Calculated properties

r2SCAN gives interstitial He in Ni2Si (Pnma) (most stable site, He next to 2 Ni, host Ni displaced off the lattice sites) a shortest He-Ni interatomic distance of 1.59 Å and an off-centre distance of helium from the closest ideal nickel site (vacated) of 0.73 Å.